Simulation summary

DFT (r2SCAN) predicts that Si: silicon with 3 As added and 2 Si removed, in charge state +2, structure 1c9b72 has an energy relative to the starting structure of -0.90 eV.
DFT (r2SCAN) predicts that HfO2: the (−111) surface of monoclinic HfO2 with 5 F and 1 H added, and 2 O removed, structure 7e9d58 has an energy relative to the starting structure of -0.40 eV.